Calculated properties

formula  symmetry  system  functional  remark  result
RhSi  Pnma  Nb migration by the vacancy mechanism, on Rh's site, paired with a vacancy of Rh, axes b < a < c  PBEsol on r²SCAN geometries  not checked against measurements; an upper bound; activation energies built on it missed their lab check  energy barrier for migration parallel to [010] 2.79 eV; upper-bound activation energy for migration in three dimensions 3.11 eV; highest saddle-point energy for solute jumps, relative to the most stable solute–vacancy pair 1.80 eV
hexagonal tantalum nitride Ta5N6  P6_3/mcm, No. 193  Co_{i} diffusion  PBEsol on r²SCAN geometries  not checked against measurements; a lower path may be missing; may be a little too low, as the path may rely on the cell's periodic images  migration barrier within the (001) plane 3.68 eV; upper-bound activation energy for migration in three dimensions 6.47 eV; dissolution energy of Co at the rate-limiting saddle point (reference: bulk cobalt) 6.41 eV
Mo vacancy in C11b-MoSi2(101) (Si termination)  -  non-reconstructed surface, lowest-γ termination  PBEsol  the same calculation in r2SCAN missed its lab check on pure metals' adatoms; its lowest form is Si vacancy plus Si on Mo's site; a lower path may exist; may depend on the cell's size; may not be converged with the cell's size; this ideal face wouldn't be stable in equilibrium  Em∥, migration barrier in the [010] direction 2.59 eV; diffusion activation energy parallel to [010], including the defect formation energy, for the stoichiometric crystal at 300 °C 3.44 eV; migration barrier along [010] relative to the lowest metastable state on the path 2.59 eV; relative saddle energy (path ∥ [010], unreconstructed defect taken as zero) 2.21 eV; migration energy perpendicular to [010] 3.90 eV; sum of formation and migration energies for diffusion across [010], stoichiometric composition at 300 °C 4.75 eV
diffusion of the interstitial H along the coincidence interface of Al-terminated θ-CuAl2(001) with two sheets of graphene  -  lattice-matched at 3:20 surface cells with a 15° twist, mismatch strain of 3.5% and -0.4% taken up by graphene  RPBE+D4  the same calculation in r2SCAN missed its lab check; an idealized interface; its electronic state is unsure; its dispersion energy is unsure  barrier height for diffusive migration along [010] 0.59 eV; barrier height for diffusive migration along [-100] 0.59 eV
orthorhombic dimolybdenum carbide  Pbcn, No. 60  Mg_{i} diffusion, a < c < b  optB86b-vdW on r²SCAN geometries  not checked against measurements  energy barrier for migration parallel to [001] 0.84 eV; barrier to long-range 3D migration 1.87 eV; dissolution energy of Mg at the rate-limiting saddle point (reference: bulk magnesium) 6.32 eV
WC  P-6m2  V migration by the interstitial mechanism  optB86b-vdW on r²SCAN geometries  not checked against measurements  migration barrier within the (001) plane 2.19 eV; barrier to long-range 3D migration 3.16 eV; dissolution energy of V at the rate-limiting saddle point (reference: bulk vanadium) 10.40 eV
trigonal ditungsten carbide  P-31m, No. 162  Li_{i} diffusion  PBEsol on r²SCAN geometries  not checked against measurements  migration barrier within the (001) plane 1.85 eV; barrier to long-range 3D migration 2.09 eV; dissolution energy of Li at the rate-limiting saddle point (reference: bulk lithium) 4.57 eV
trigonal ditantalum nitride  P-31m, No. 162  Fe_{i} diffusion  PBEsol on r²SCAN geometries  not checked against measurements  migration barrier within the (001) plane 1.59 eV; upper-bound activation energy for migration in three dimensions 2.08 eV; dissolution energy of Fe at the rate-limiting saddle point (reference: bulk iron) 5.77 eV
TaC  Fm-3m  Rh migration by the interstitial mechanism  optB86b-vdW on r²SCAN geometries  not checked against measurements  barrier to long-range 3D migration 1.63 eV; dissolution energy of Rh at the rate-limiting saddle point (reference: bulk rhodium) 9.86 eV
orthorhombic titanium disilicide  Cmcm, No. 63  vacancy-mediated migration of Co, replacing silicon, paired with a silicon vacancy, with a < c < b  PBEsol on r²SCAN geometries  not checked against measurements; activation energies built on it missed their lab check  migration barrier within the (010) plane 1.26 eV; upper-bound activation energy for migration in three dimensions 2.53 eV; highest saddle-point energy for solute jumps, relative to the most stable solute–vacancy pair 1.26 eV
NbN  P-6m2  Ti migration by the vacancy mechanism, on Nb's site, paired with a vacancy of Nb  RPBE on r²SCAN geometries  not checked against measurements; activation energies built on it missed their lab check  migration barrier within the (001) plane 2.79 eV; upper-bound activation energy for migration in three dimensions 3.22 eV; highest saddle-point energy for solute jumps, relative to the most stable solute–vacancy pair 2.22 eV
cubic gold  Fm-3m, No. 225  V_{Au}-mediated Sn_{Au} diffusion, path: the lowest for long-range travel  r2SCAN  -  migration energy ΔEm 0.52 eV
sinoite (disilicon dinitride oxide)  -  W_{i} diffusion, path: the lowest for long-range travel along one line, charge +2  r2SCAN  a change of spin could lower the barrier; not checked against measurements  migration energy ΔEm 0.97 eV; migration volume (positive if pressure raises the barrier) 4.1 Å³
diffusion of the pair of substitutional P and a vacancy on Si sites in bulk tetragonal WSi2  -  -  r2SCAN  this method missed its lab check  activation barrier for migration 0.98 eV
rutile tin dioxide  -  Sb_{i} diffusion, path: the lowest for long-range travel along one line, charge +3  r2SCAN  not checked against measurements  migration energy ΔEm 1.49 eV; migration volume (positive if pressure raises the barrier) -2.3 Å³; slope of migration energy vs. tensile biaxial strain in the (001) plane 166 meV/%; change in migration barrier per unit tensile strain, uniaxial stress along [100] 33 meV/%
cubic rhodium aluminide  Pm-3m, No. 221  vacancy-mediated migration of Ta, substitutional on the Al site, paired with V_Al  RPBE on r²SCAN geometries  not checked against measurements; activation energies built on it missed their lab check  barrier to long-range 3D migration 3.10 eV; highest saddle-point energy for solute jumps, relative to the most stable solute–vacancy pair 3.10 eV